Relaxed structures from a DFT study of interstitial O near the interface of SiO2 on the polar faces of 4H-SiC

They can include metastable forms and reference structures, such as a clean host or a free molecule. Learned potentials proposed many of the starting structures, and made any amorphous part.

A periodic cell (C182H16O127Si240), relaxed in HSE06:
565
Lattice="10.6704 11.089 0 -11.524 11.089 0 -0.8096 0.6209 25.9901" pbc="T T T"
C 3.628 15.724 0.517
C -7.929 7.634 0.63
C 6.17 6.843 0.678
C -4.948 6.865 0.714
C 3.164 7.599 0.659
C -2.824 9.031 0.712
C 8.278 9.04 0.714
C -3.562 12.142 0.741
C 7.541 12.138 0.746
C 4.511 12.719 0.654
C -6.594 12.754 0.652
C 0.546 16.392 0.733
C 1.884 2.388 0.795
C -1.081 3.056 0.819
C 4.017 4.665 0.751
C 0.964 5.305 0.775
C -1.914 6.074 0.816
C 0.185 8.287 0.823
C -5.79 9.827 0.788
C 5.308 9.808 0.788
C 2.322 10.55 0.775
C -8.775 10.576 0.771
C -0.672 11.201 0.78
C 10.43 11.209 0.786
C 1.463 13.466 0.767
C -1.507 14.143 0.8
C -4.492 14.99 0.794
C 6.604 14.982 0.79
C -2.332 17.157 0.815
C -0.242 19.385 0.814
Si 3.202 13.985 1.241
Si 2.325 16.947 1.179
Si 2.711 5.88 1.323
Si -6.223 8.094 1.338
Si 4.881 8.069 1.327
Si -4.061 10.331 1.279
Si 7.034 10.328 1.283
Si -7.912 13.975 1.307
Si -5.77 16.23 1.349
Si 5.305 16.22 1.303
Si -3.663 18.411 1.348
Si 1.471 19.918 1.349
Si 0.604 3.584 1.419
Si -2.362 4.325 1.402
Si -3.248 7.323 1.357
Si 1.899 8.812 1.361
Si -1.116 9.5 1.389
Si 4.037 11.037 1.369
Si -7.059 11.059 1.364
Si 1.036 11.746 1.388
Si -10.063 11.757 1.402
Si -4.928 13.276 1.361
Si 6.17 13.266 1.36
Si 0.184 14.668 1.393
Si -2.783 15.413 1.401
Si -0.648 17.678 1.444
Si -1.54 20.595 1.389
Si -0.235 6.589 1.466
Si -1.89 12.456 1.508
Si 9.207 12.457 1.518
C 2.324 16.936 3.129
C 2.727 5.862 3.223
C -3.226 7.322 3.24
C -6.222 8.077 3.221
C 4.88 8.067 3.218
C 1.902 8.806 3.249
C -4.063 10.317 3.197
C 7.033 10.314 3.199
C -7.061 11.045 3.246
C 4.036 11.035 3.247
C -4.931 13.246 3.247
C 6.167 13.241 3.244
C -7.908 13.987 3.213
C 3.194 13.987 3.167
C -5.792 16.208 3.235
C 5.298 16.202 3.202
C -3.648 18.409 3.234
C 1.479 19.9 3.237
C 0.617 3.611 3.293
C -2.364 4.362 3.273
C -0.228 6.578 3.315
C -1.1 9.523 3.269
C -10.055 11.76 3.279
C 1.042 11.758 3.267
C -1.922 12.48 3.341
C 9.175 12.478 3.349
C 0.194 14.699 3.269
C -2.788 15.449 3.273
C -0.647 17.663 3.296
C -1.524 20.613 3.268
Si -4.508 8.576 3.838
Si 6.592 8.572 3.838
Si 4.881 14.477 3.847
Si 1.916 15.217 3.824
Si 4.02 17.434 3.826
Si 0.209 1.896 3.938
Si 2.332 4.127 3.865
Si -0.658 4.848 3.909
Si -3.664 5.598 3.86
Si 4.447 6.349 3.856
Si 1.479 7.088 3.899
Si -1.524 7.809 3.9
Si -7.491 9.313 3.867
Si 3.608 9.306 3.869
Si 0.617 10.03 3.888
Si -2.372 10.754 3.905
Si 8.724 10.751 3.907
Si -5.353 11.522 3.867
Si 5.743 11.519 3.867
Si -8.341 12.266 3.881
Si 2.758 12.268 3.86
Si -0.215 12.986 3.925
Si -3.225 13.725 3.897
Si 7.869 13.725 3.897
Si -6.212 14.479 3.866
Si -1.077 15.935 3.896
Si -4.081 16.689 3.871
Si 1.071 18.165 3.854
Si -1.943 18.895 3.891
Si 0.191 21.117 3.888
C -3.659 5.598 5.749
C 4.454 6.348 5.749
C -4.51 8.569 5.737
C 6.589 8.566 5.737
C 4.884 14.471 5.746
C 1.917 15.216 5.734
C 4.025 17.435 5.728
C 1.067 18.164 5.748
C 0.199 1.897 5.807
C 2.34 4.125 5.761
C -0.658 4.852 5.783
C 1.484 7.083 5.779
C -1.519 7.811 5.779
C -7.491 9.307 5.76
C 3.607 9.304 5.764
C 0.619 10.034 5.78
C -2.375 10.757 5.783
C 8.722 10.754 5.784
C -5.355 11.508 5.757
C 5.742 11.507 5.757
C -8.341 12.259 5.775
C 2.757 12.263 5.762
C -0.226 12.988 5.798
C -3.227 13.723 5.775
C 7.867 13.723 5.775
C -6.211 14.472 5.759
C -1.08 15.94 5.773
C -4.078 16.688 5.757
C -1.941 18.897 5.772
C 0.193 21.118 5.78
Si 0.635 3.628 6.392
Si -2.374 4.363 6.377
Si 2.759 5.849 6.396
Si -0.224 6.583 6.384
Si -3.238 7.33 6.365
Si -6.214 8.069 6.37
Si 4.886 8.071 6.378
Si 1.905 8.806 6.4
Si -1.089 9.535 6.403
Si -4.083 10.28 6.398
Si 7.013 10.278 6.398
Si -7.06 11.025 6.395
Si 4.036 11.027 6.392
Si -10.044 11.755 6.41
Si 1.054 11.76 6.406
Si -1.945 12.486 6.388
Si 9.149 12.484 6.389
Si -4.937 13.227 6.383
Si 6.156 13.227 6.379
Si -7.911 13.98 6.399
Si 3.185 13.982 6.388
Si 0.215 14.719 6.382
Si -2.794 15.451 6.377
Si -5.792 16.203 6.37
Si 5.3 16.202 6.361
Si 2.335 16.934 6.382
Si -0.642 17.669 6.371
Si -3.659 18.419 6.366
Si 1.481 19.888 6.39
Si -1.515 20.62 6.401
C -3.239 7.334 8.238
C -5.796 16.203 8.248
C 5.297 16.202 8.242
C -0.639 17.672 8.245
C -3.663 18.424 8.239
C 0.641 3.628 8.263
C -2.37 4.359 8.251
C 2.759 5.845 8.287
C -0.217 6.584 8.253
C -6.212 8.065 8.264
C 4.888 8.069 8.268
C -9.19 8.797 8.279
C 1.906 8.804 8.284
C -1.087 9.538 8.284
C -4.083 10.281 8.287
C 7.013 10.281 8.287
C -7.061 11.02 8.288
C 4.034 11.023 8.287
C -10.046 11.758 8.295
C 1.052 11.762 8.294
C -1.947 12.481 8.258
C 9.147 12.479 8.257
C -4.941 13.216 8.262
C 6.152 13.216 8.26
C -7.909 13.973 8.29
C 3.186 13.976 8.285
C 0.219 14.719 8.258
C -2.792 15.447 8.252
C 2.332 16.932 8.279
C -1.514 20.625 8.283
Si -1.061 3.105 8.846
Si -1.939 6.116 8.826
Si -1.482 14.195 8.85
Si -4.531 14.947 8.837
Si 6.561 14.947 8.834
Si -2.361 17.206 8.825
Si 1.05 5.348 8.91
Si -4.935 6.832 8.887
Si -7.909 7.566 8.915
Si 3.189 7.572 8.915
Si 0.197 8.303 8.903
Si -2.801 9.047 8.903
Si -5.788 9.783 8.921
Si 5.308 9.787 8.924
Si -8.765 10.522 8.915
Si 2.332 10.527 8.918
Si -11.763 11.266 8.907
Si -0.664 11.268 8.909
Si -3.648 12.007 8.917
Si 7.445 12.007 8.916
Si -6.639 12.739 8.939
Si 4.454 12.742 8.941
Si -9.615 13.489 8.922
Si 1.483 13.492 8.925
Si -7.488 15.698 8.916
Si 3.606 15.698 8.917
Si 0.626 16.436 8.91
Si -5.36 17.923 8.89
Si -0.229 19.39 8.9
Si -3.229 20.137 8.904
C -1.05 3.09 10.701
C -1.938 6.119 10.67
C -1.471 14.181 10.708
C -4.54 14.936 10.684
C 6.553 14.935 10.682
C -2.362 17.21 10.671
C 1.049 5.342 10.81
C -4.932 6.829 10.782
C -7.904 7.566 10.818
C 3.194 7.574 10.812
C 0.194 8.295 10.789
C -2.802 9.044 10.794
C -5.787 9.782 10.823
C 5.308 9.786 10.825
C -8.769 10.522 10.8
C 2.327 10.527 10.804
C -11.767 11.273 10.796
C -0.668 11.274 10.798
C -3.645 12.011 10.825
C 7.449 12.011 10.823
C -9.616 13.496 10.82
C 1.481 13.499 10.829
C -7.484 15.696 10.814
C 3.61 15.697 10.822
C 0.624 16.431 10.818
C -5.359 17.92 10.784
C -0.233 19.383 10.788
C -3.23 20.134 10.796
C -6.641 12.735 10.861
C 4.451 12.739 10.868
Si -2.368 4.352 11.085
Si -2.791 15.443 11.09
Si -1.513 1.424 11.45
Si 0.598 3.617 11.438
Si -5.327 5.092 11.386
Si 2.766 5.848 11.429
Si -0.26 6.56 11.389
Si -3.216 7.298 11.385
Si -9.2 8.797 11.414
Si 1.896 8.801 11.414
Si -1.084 9.542 11.393
Si -4.077 10.278 11.436
Si 7.018 10.28 11.439
Si -10.053 11.762 11.399
Si 1.044 11.765 11.408
Si -4.918 13.253 11.448
Si 6.177 13.252 11.449
Si -5.753 16.181 11.385
Si -0.685 17.65 11.395
Si -3.643 18.388 11.386
Si -1.512 20.63 11.391
Si -6.196 8.058 11.461
Si 4.899 8.062 11.461
Si -7.075 10.996 11.476
Si 4.02 10.998 11.482
Si -1.937 12.514 11.453
Si -7.921 13.985 11.483
Si 3.173 13.99 11.5
Si 0.176 14.71 11.456
Si 2.337 16.931 11.451
C -2.361 4.334 12.807
C -2.786 15.425 12.812
C -5.28 5.079 13.264
C 2.787 5.862 13.315
C -0.287 6.527 13.287
C -3.196 7.265 13.278
C -9.219 8.792 13.286
C 1.876 8.794 13.286
C -1.082 9.555 13.26
C -4.077 10.276 13.321
C 7.017 10.278 13.326
C -10.049 11.762 13.253
C 1.047 11.765 13.264
C -5.708 16.168 13.264
C -0.714 17.618 13.294
C -3.625 18.355 13.279
C -1.51 20.643 13.258
C -1.516 1.448 13.423
C 0.559 3.618 13.376
C -6.178 8.052 13.401
C 4.915 8.054 13.402
C -7.078 10.977 13.398
C 4.016 10.977 13.405
C -1.943 12.539 13.428
C -4.905 13.266 13.379
C 6.193 13.264 13.379
C -7.94 14.003 13.432
C 0.135 14.713 13.408
C 2.356 16.945 13.355
C 3.154 14.009 13.461
Si -0.902 4.786 13.828
Si -3.458 5.432 13.785
Si -1.501 7.81 13.84
Si -1.333 15.879 13.841
Si -3.888 16.523 13.787
Si -1.931 18.9 13.841
Si -2.742 2.878 13.867
Si -6.542 6.295 13.916
Si 4.548 6.296 13.905
Si 1.422 7.064 13.872
Si -10.481 10.042 13.871
Si 0.616 10.043 13.88
Si -2.369 10.771 13.925
Si 8.727 10.771 13.925
Si -8.366 12.233 13.95
Si -3.171 13.968 13.87
Si 0.993 18.158 13.89
Si 0.224 1.87 13.976
Si 2.251 4.192 13.963
Si -4.432 8.523 13.955
Si 6.66 8.523 13.955
Si -7.542 9.212 14.027
Si 3.549 9.21 14.036
Si -5.353 11.515 13.956
Si 5.74 11.516 13.965
Si 2.731 12.234 13.961
Si -0.205 12.96 13.992
Si -6.183 14.502 13.951
Si 4.922 14.502 13.957
Si 1.817 15.283 14.039
C -2.372 4.402 15.122
C -2.809 15.494 15.128
H 1.272 7.129 15.319
H 0.834 18.232 15.338
O -6.305 6.158 15.544
O 4.757 6.159 15.537
O -1.556 7.939 15.47
O -10.43 10.208 15.513
O 0.667 10.21 15.524
O -1.99 19.029 15.471
O 0.424 1.654 15.635
O 2.007 4.504 15.552
O -4.103 8.556 15.584
O 6.985 8.556 15.585
O -7.769 8.935 15.644
O -2.362 10.507 15.555
O 8.731 10.505 15.555
O -5.447 11.522 15.571
O 5.63 11.531 15.58
O -8.578 12.116 15.58
O 2.519 12.113 15.59
O -6.052 14.716 15.584
O 5.089 14.717 15.586
O 3.309 8.925 15.653
O -0.004 12.741 15.652
O 1.561 15.57 15.655
Si -2.608 8.997 16.121
Si -3.044 20.085 16.121
H -2.383 4.442 16.207
Si -10.002 11.626 16.202
Si 1.097 11.627 16.218
H -2.827 15.534 16.213
Si -6.391 16 16.51
Si 4.757 16 16.513
H -0.734 1.745 17.036
Si 2.341 5.131 16.998
O 2.381 6.745 17.088
Si -8.017 8.239 17.103
Si 3.039 8.235 17.113
Si -5.287 11.827 17.132
Si 5.762 11.833 17.147
H -1.122 12.851 17.096
Si 1.973 16.219 17.089
O 2.023 17.832 17.079
O -4.061 12.855 17.316
O 6.989 12.857 17.345
O -7.712 15.676 17.383
O 3.451 15.651 17.395
O -4.831 5.28 17.647
O -5.306 16.353 17.647
O -2.346 8.943 17.688
O -6.623 12.532 17.72
O 4.427 12.552 17.732
O -2.792 20.023 17.689
O -6.561 8.187 17.788
O 4.489 8.174 17.811
O -5.011 10.397 17.849
O -9.895 11.469 17.801
O 1.215 11.488 17.819
O -1.109 1.527 17.898
O 6.019 10.398 17.864
O 1.33 4.438 18.045
O -1.499 12.638 17.958
O -9.021 9.082 18.05
O 2.051 9.092 18.068
O 1.081 15.682 18.326
Si -2.915 13.241 18.386
Si 8.173 13.25 18.368
O -2.381 3.784 18.468
O -2.821 14.863 18.505
Si -5.519 9.072 18.632
Si 5.54 9.06 18.645
O -2.155 6.482 18.698
O -2.615 17.561 18.723
Si -2.707 7.989 18.936
Si -9.64 10.298 18.92
Si 1.471 10.323 18.946
Si -3.165 19.072 18.935
O -4.775 19.153 19.032
O -4.317 8.08 19.055
Si -7.031 13.295 19.09
Si 4.112 13.309 19.134
O -8.609 13.628 19.11
Si -5.218 5.033 19.241
Si -5.701 16.124 19.242
O 2.554 13.7 19.29
Si 1.769 3.631 19.383
O -6.149 14.586 19.402
O 5.046 14.573 19.4
Si -2.399 5.066 19.458
Si -2.867 16.149 19.489
O -0.382 21.079 19.629
H -6.26 5.936 19.724
O 0.072 10.034 19.69
Si 1.45 14.809 19.655
H -6.718 17.051 19.722
O -3.354 12.547 19.781
O 7.776 12.592 19.791
O 4.854 9.549 20.01
O -6.246 9.582 19.965
O 0.473 2.936 20.053
O -3.869 5.211 20.118
O -4.349 16.277 20.121
O -8.619 10.632 20.153
O 2.517 10.667 20.157
O 0.088 14.114 20.186
O -2.034 8.584 20.263
O -6.649 12.273 20.272
O 4.542 12.253 20.268
O -2.512 19.688 20.262
O 2.329 4.757 20.41
O -1.294 4.832 20.606
Si -7.071 10.771 20.654
Si 4.064 10.775 20.675
O -1.78 15.933 20.657
Si -1.007 9.684 20.84
Si -1.449 20.773 20.801
O 2 15.755 20.879
Si -0.466 3.58 21.218
O -1.871 10.963 21.325
O 9.255 10.984 21.297
Si -2.86 12.248 21.284
Si 8.279 12.277 21.284
Si -0.957 14.691 21.294
O 1.01 6.742 21.593
O -1.982 13.538 21.738
O -1.49 2.463 21.751
Si 1.724 5.305 21.795
O 0.619 17.796 21.759
O -0.251 9.009 22.109
O -0.68 20.105 22.059
O -6.59 10.684 22.198
O 4.537 10.72 22.227
O -4.193 12.034 22.201
O 6.954 12.058 22.21
Si 1.217 16.346 22.176
O 0.583 4.23 22.3
O -0.026 15.317 22.485
Si 0.222 7.597 22.718
O 2.972 5.521 22.778
Si -0.232 18.737 22.762
Si -5.48 11.505 23.061
Si 5.649 11.568 23.065
O -1.076 6.743 23.211
O -1.545 17.889 23.229
O 2.088 16.612 23.514
O 4.838 12.719 23.83
O -6.311 12.581 23.898
O 1.242 7.767 23.967
Si -7.633 16.314 24.044
O 0.726 19.048 24.035
O -2.239 4.472 24.147
O -7.265 14.783 24.116
O -2.677 15.546 24.121
O -6.22 17.121 24.097
O 3.61 14.78 24.235
O -6.042 5.986 24.33
O 3.969 8.147 24.285
O -7.158 8.198 24.283
O -4.411 8.217 24.314
O -4.916 10.609 24.265
O 6.178 10.695 24.306
O -1.769 13.112 24.34
O -4.807 19.386 24.291
O -1.312 2.057 24.353
O 2.331 10.014 24.367
O -8.696 10.152 24.357
O -2.375 10.364 24.365
O 0.006 11.248 24.358
O -11.081 11.271 24.353
O 2.25 12.583 24.365
O -8.901 12.728 24.391
O -2.798 21.5 24.36
Si -1.472 5.883 24.511
Si -1.927 16.966 24.491
Si 3.226 16.266 24.619
Si -5.785 7.509 24.837
Si 5.381 7.508 24.79
Si 2.455 8.457 24.784
Si -8.651 8.59 24.771
Si -3.772 9.653 24.846
Si -7.433 13.33 24.75
Si 3.66 13.283 24.756
Si 7.329 9.717 24.851
Si 1.509 11.265 24.921
Si -9.583 11.359 24.92
Si -1.46 11.622 24.909
Si 9.652 11.652 24.915
Si -2.283 3.133 25.085
Si -2.723 14.21 25.067
O 2.97 5.567 25.338
O -0.078 5.684 25.349
O -0.519 16.766 25.311
O -2.51 6.785 25.378
O -4.08 13.242 25.357
O 7.042 13.235 25.365
O -2.975 17.839 25.372
H 1.013 3.029 25.691
H -0.648 8.856 25.719
H 4.469 10.44 25.685
H -6.625 10.462 25.686
H 0.572 14.092 25.663
H -5.284 15.614 25.69
H 5.826 15.592 25.685
H -1.073 19.963 25.71
